First-principles data

formula, space group, system, theory, result
ordered Ga0.75Al0.25As, "Cm, #8", "ε_biax = -4.5% in the (010) plane, all other strains zero", MACE-MPA-0 (machine-learned potential), strain energy Es 56.84 meV/atom; mean in-plane normal stress in the tension-positive convention -9.264 GPa
ordered Al0.5In0.5N, "R3m, #160", "biaxial ε∥ = +1%, (0001) plane", PBEsol, strain energy Es 2.625 meV/atom; mean in-plane normal stress in the tension-positive convention 3.261 GPa
C16 Al2Cu, -, "biaxial ε∥ = +3%, (001) plane", PBEsol, strain energy Es 16.39 meV/atom; mean in-plane normal stress in the tension-positive convention 6.018 GPa
Cs2F6FeNa, "Fm-3m, #225", "biaxial ε∥ = -4.5%, (001) plane", SevenNet-0 (machine-learned potential), strain energy Es 12.16 meV/atom; mean in-plane normal stress in the tension-positive convention -2.628 GPa
ordered Cd0.5Zn0.5S0.5Se0.5, "Pmc2_1, #26", +2.4% axial strain in the [010] direction, PBEsol, strain energy Es 2.466 meV/atom; uniaxial stress (tension positive) 1.529 GPa
MgO5Sn2, "Cmcm, #63", "ε = +2% along [010], all other strain components zero", MACE-MPA-0+D3(BJ) (machine-learned potential), strain energy Es 4.041 meV/atom; uniaxial stress (tension positive) 4.834 GPa
Al2CS, "P3m1, #156", "biaxial ε∥ = -0.8%, (11-20) plane", MACE-MPA-0 (machine-learned potential), strain energy Es 1.304 meV/atom; mean in-plane normal stress in the tension-positive convention -1.670 GPa
ordered Sn0.25Si0.25Ge0.5, "P-4m2, #115", "biaxial ε∥ = -1%, (001) plane", LDA, strain energy Es 1.797 meV/atom; mean in-plane normal stress in the tension-positive convention -1.203 GPa